{"compound": "Fr₂Cs₃NaH₆", "space_group": "Cm", "method": "HSE06", "V/N [Å³ per atom]": 30.3}
{"compound": "In₂SbPS₆", "space_group": "Pmn2₁", "method": "r²SCAN", "enthalpy of formation [eV atom⁻¹]": -0.47}
{"compound": "BiSbS₂Te", "space_group": "P2/m", "method": "vdW-DF2", "remark": "doubtful", "hole conductivity effective mass (directional harmonic mean) [mₑ]": 0.603}
{"compound": "Sc2GaN3", "space_group": "P21/m", "method": "HSE06", "calculated minimum direct energy gap [eV]": 1.934}
{"compound": "MgZn5S2Se4", "space_group": "Cm", "method": "r²SCAN", "mean bond length at the S site for 4-fold coordination [angstrom]": 2.393}
{"compound": "Ta₃W₂Mo", "space_group": "P4/mmm", "method": "r²SCAN", "electrical resistivity at 300 K [μΩ·cm]": 7.0}
{"compound": "Lu₂BiAsO₈", "space_group": "C2", "method": "HSE12", "calculated minimum direct energy gap [eV]": 3.620}
{"compound": "Sc₆SbAs₃Se₂", "space_group": "C2", "method": "r2SCAN+SOC", "calculated electronic band gap [eV]": 0.00}
{"compound": "LaSc₅O₉", "space_group": "Cm", "system": "-2.4% uniaxial strain along [010]", "method": "r²SCAN", "unit cell dimension a [angstrom]": 13.92, "unit-cell edge length b [angstrom]": 3.184, "unit-cell parameter c [angstrom]": 8.203, "D_calc [g/cc]": 4.727, "average nearest-neighbor distance [angstrom]": 2.093, "shortest La nearest-neighbour distance [angstrom]": 2.273}
{"compound": "Pt2Se3Te", "space_group": "P3m1", "method": "HSE06+D3(BJ)", "enthalpy of formation [eV atom⁻¹]": -0.46}
{"compound": "HgGaSSe", "space_group": "R3m", "method": "rVV10", "remark": "without LO-TO splitting", "maximum zone-center phonon frequency (no LO-TO splitting) [1/cm]": 277}
{"compound": "Hf2TiRh", "space_group": "P4/mmm", "method": "r2SCAN+rVV10", "density of states within about 0.2 eV of the Fermi energy [states/eV per atom]": 1.179, "mean carrier speed at the Fermi energy [10⁵ m/s]": 2.744}
{"compound": "CsCo₂P₂", "space_group": "I4/mmm", "method": "GGA-PBEsol", "elastic constant C33 [GPa]": 87.42, "elastic constant C44 [GPa]": 37.36, "Poisson's ratio (Hill)": 0.204, "longitudinal acoustic velocity (polycrystalline average) [km/s]": 4.749, "isotropic aggregate V_S [km/s]": 2.896, "Debye temperature (elastic) [K]": 357.4}
{"compound": "ZnC₄H₄Se₂S₂", "space_group": "C2", "method": "r²SCAN", "calculated electronic band gap [eV]": 2.31}
{"compound": "CaLuNi₂As₂", "space_group": "P-3m1", "method": "HSE03+SOC", "calculated electronic band gap [eV]": 0.00}
{"compound": "CuMnSb", "space_group": "P4/nmm", "method": "GGA-PBEsol", "net magnetic moment μ [μ_B/atom]": 0.61}
{"compound": "Sn4CdSeTe4", "space_group": "R3m", "method": "HSE12", "calculated electronic band gap [eV]": 0.45}
{"compound": "ZrAuGe₂", "space_group": "P4/nmm", "method": "OFR2", "density of states within about 0.2 eV of the Fermi energy [states/eV per atom]": 0.412}
{"compound": "Y₂In₂Se₃S₃", "space_group": "P1", "method": "r²SCAN", "D_calc [g/cc]": 4.755, "average nearest-neighbor distance [angstrom]": 2.611, "unit cell dimension a [angstrom]": 6.859, "unit-cell edge length b [angstrom]": 6.952, "unit-cell parameter c [angstrom]": 7.248, "mean bond length at the Se site for 4-fold coordination [angstrom]": 2.815}
{"compound": "HfTi3O8", "space_group": "P2/m", "method": "GGA-PBEsol", "enthalpy of formation [eV atom⁻¹]": -3.19}
{"compound": "Al₆N₂P₃As", "space_group": "P3m1", "method": "MACE-MPA-0 (machine-learned potential)", "remark": "without LO-TO splitting", "maximum zone-center phonon frequency (no LO-TO splitting) [1/cm]": 681}
{"compound": "Hf₂Ag", "space_group": "I4/mmm", "method": "r²SCAN", "V/N [Å³ per atom]": 20.5}
{"compound": "B5P3NSb", "space_group": "R3m", "method": "PET-OMat-S (machine-learned potential)", "elastic constant C11 [GPa]": 62.74, "elastic constant C12 [GPa]": 278.8, "elastic constant C13 [GPa]": 63.44, "elastic constant C33 [GPa]": 376.7, "elastic constant C44 [GPa]": 86.79}
{"compound": "TaPt", "space_group": "Amm2", "system": "on the lattice of MoPt", "method": "OFR2", "density of states within about 0.2 eV of the Fermi energy [states/eV per atom]": 0.901}